DFT results

crystal, space group, case, experiment, method, remark, result
orthorhombic Fe3Co5, Amm2, -, -, SevenNet-l3i5 (machine-learned potential), -, volume 11.2 Å³/atom
rhombohedral InNbS4, R-3m, -, -, DFT-LDA, -, energy of formation -0.85 eV/atom
trigonal CdBi4Te7, P-3m1, on the lattice of GeBi4Te7, -, revPBE, -, computed band gap 0.34 eV
WMoN2, P-3m1, +1% biaxial strain in the (11-20) plane, -, SevenNet-0 (machine-learned potential), -, "energy relative to the unstrained cell 3.977 meV/atom; mean in-plane stress, positive in tension 6.185 GPa"
Fe3Ni20B6, Fm-3m, -, -, GGA-PBE, -, energy of formation -0.23 eV/atom
Zr2Ti4NbN7, R-3m, at 3 GPa, -, DFT-LDA, -, density of states within about 0.4 eV of the Fermi level 0.376 states/eV per atom
Ge5SiN8, Pm, +1.2% shear strain between [010] and [001], -, GGA-PBE, -, computed band gap 2.27 eV
tetragonal EuPbTi2O6, I-42m, on the lattice of BaEuTi2O6, -, DFT-LDA, -, net moment 0.68 μB/atom
trigonal MnCoSeTe, P3m1, +1.5% uniaxial strain along [0001], -, PET-OMat-S (machine-learned potential), -, volume 18.4 Å³/atom
tetragonal Rh2NiAgAl12, I4/mmm, at 6 GPa, -, GGA-PBEsol, -, lattice constant a 3.931 Å; lattice constant c 29.58 Å; density 5.056 g/cm³; mean distance to the nearest neighbour 2.634 Å; shortest distance from Ag to its first shell of neighbours 2.627 Å; longest distance from Ag to its first shell of neighbours 2.780 Å
rhombohedral Sb2Te3, R-3m, -, "a = 4.25 Å, density 6.5 g/cm³ (rhombohedral)", PBE+D3(BJ), -, lattice constant a 4.277 Å; lattice constant c 29.77 Å; density 6.617 g/cm³; mean distance to the nearest neighbour 3.036 Å
orthorhombic ZrSi3O8, Fmm2, -, -, GGA-PBEsol, -, volume 20.6 Å³/atom
orthorhombic AsTaO4, Cmmm, -, -, MACE-MPA-0+D3(BJ) (machine-learned potential), -, volume 12.3 Å³/atom
MnPdF4, Cmmm, spins alternating (110) planes, -, GGA-PBEsol, -, density 4.992 g/cm³; mean distance to the nearest neighbour 1.957 Å
rhombohedral Cs2SeBr3I3, R3m, -, -, GGA-PBEsol, -, hole mass (harmonic mean over directions) 1.001 m_e
trigonal BaSr2O3, P-3m1, P-3m1 order with 17% unlike pairs, -, GGA-PBE, doubtful: it includes the strain energy of another functional's geometry, energy of formation -2.60 eV/atom
monoclinic YLuSi2O7, C2, -, -, GGA-PBE, -, volume 13.1 Å³/atom
CsSn2Br5, I4/mcm, -, -, GGA-PBE, -, energy of formation -1.16 eV/atom
orthorhombic Zn2CdWO6, Imm2, -, -, r2SCAN meta-GGA, -, energy of formation -1.59 eV/atom
Ni2Ge3, P-3m1, -, -, PET-OMat-S (machine-learned potential), doubtful: it relaxed to a cell whose proportions differ from the given one's by over 8%, lowest optical phonon at the zone centre (negative if imaginary) 78.11 cm⁻¹
orthorhombic Ga2AlAsSb2, Imm2, -3% biaxial strain in the (001) plane, -, MS2, -, computed band gap 0.50 eV
monoclinic ordered In0.25Al0.75Sb, Pm, at 0.5 GPa, -, HSE06@PBE, -, computed band gap 1.32 eV
2H-AlN, -, -1% uniaxial strain along [0001], -, GGA-PBEsol, -, "hole mass (harmonic mean over directions) 0.641 m_e; energy relative to the unstrained cell 1.009 meV/atom; uniaxial stress, positive in tension -2.925 GPa"
tetragonal Ca2ZrSnO6, P4/mmm, at 2.5 GPa, -, GGA-PBE, -, volume 13.5 Å³/atom